Mn-Fe-Pd-Ni compound Mn₃FePdNi₅ (space group Pmm2) by r2SCAN (remark: doubtful: it relaxed to a cell whose proportions differ from the given one's by over 8%) => alloy formation enthalpy from the Pmmm parent compounds Fe₄PdNi₅ and Mn₄PdNi₅ 33.12 meV atom⁻¹, VRH Poisson's ratio 0.322, isotropic aggregate V_P 5.504 km s⁻¹, v_t (polycrystal) 2.823 km s⁻¹, Debye temperature derived from elastic moduli 408.6 K